{"compound": "Al2SiO5", "space_group": "No. 58", "method": "r2SCAN", "ρ [g/cm^3]": 3.15, "E_hull (compound itself excluded from the hull) [meV/atom]": -4, "cohesive energy per atom [eV per atom]": 6.46, "measured": "density = 3.17 g/cm³ (andalusite, single crystal)"}
{"compound": "Mg2PdAgSnSb", "space_group": "No. 25", "method": "r2SCAN+rVV10", "ρ [g/cm^3]": 6.47, "E_hull (compound itself excluded from the hull) [meV/atom]": 31, "cohesive energy per atom [eV per atom]": 3.33, "DOS at the Fermi level [per eV per atom]": 0.29}
{"compound": "CaScO(BO3)", "space_group": "No. 62", "method": "r2SCAN", "ρ [g/cm^3]": 3.29, "E_hull (compound itself excluded from the hull) [meV/atom]": -11, "cohesive energy per atom [eV per atom]": 6.72}
{"compound": "Ba2PtTiO6", "space_group": "No. 225", "method": "r2SCAN", "ρ [g/cm^3]": 7.91, "E_hull (compound itself excluded from the hull) [meV/atom]": 19, "cohesive energy per atom [eV per atom]": 5.71}
{"compound": "MgHf4S8", "space_group": "No. 216", "method": "r2SCAN+rVV10", "ρ [g/cm^3]": 5.83, "E_hull (compound itself excluded from the hull) [meV/atom]": 26, "cohesive energy per atom [eV per atom]": 5.85, "DOS at the Fermi level [per eV per atom]": 0.46}
{"compound": "V5Ge3", "space_group": "P63/mcm", "system": "no spin", "method": "r2SCAN", "ρ [g/cm^3]": 7.09, "cohesive energy per atom [eV per atom]": 4.72, "DOS at the Fermi level [per eV per atom]": 0.849}
{"compound": "Na5Nd4Si4O16F", "space_group": "No. 82", "method": "r2SCAN", "ρ [g/cm^3]": 4.60, "E_hull (compound itself excluded from the hull) [meV/atom]": -3}
{"compound": "Li4B3C5", "space_group": "No. 25", "method": "PBEsol", "ρ [g/cm^3]": 2.29, "E_hull (compound itself excluded from the hull) [meV/atom]": 19, "DOS at the Fermi level [per eV per atom]": 0.07}
{"compound": "Hf2Ta", "space_group": "No. 164", "method": "r2SCAN", "ρ [g/cm^3]": 14.47, "E_hull (compound itself excluded from the hull) [meV/atom]": 182, "cohesive energy per atom [eV per atom]": 6.72, "DOS at the Fermi level [per eV per atom]": 1.55}
{"compound": "Na6ZnO4", "space_group": "No. 186", "method": "r2SCAN", "ρ [g/cm^3]": 3.12, "cohesive energy per atom [eV per atom]": 3.22}
{"compound": "Ta5W4B2", "space_group": "Cmmm", "method": "r2SCAN", "ρ [g/cm^3]": 17.05, "E_hull (compound itself excluded from the hull) [meV/atom]": 26, "cohesive energy per atom [eV per atom]": 8.02, "DOS at the Fermi level [per eV per atom]": 0.43}
{"compound": "Cs3CuZnTe2I2", "space_group": "No. 119", "method": "r2SCAN", "ρ [g/cm^3]": 5.05, "E_hull (compound itself excluded from the hull) [meV/atom]": 23, "cohesive energy per atom [eV per atom]": 2.76}